## low-density amorphous InGaZnO$_{4}$ (5.53 g/cm³), 24 Zn atoms, quenched, defect-free, sample ID 7
DFT-r2SCAN results
remark: not checked against measurements; a learned potential made the glass
average initial-state Zn 1s binding energy shift of the 21 atoms coordinated by 4 O, relative to the average over all Zn atoms: 0.01 eV
average initial-state Zn 1s binding energy shift of the 3 atoms coordinated by 5 O, relative to the average over all Zn atoms: -0.07 eV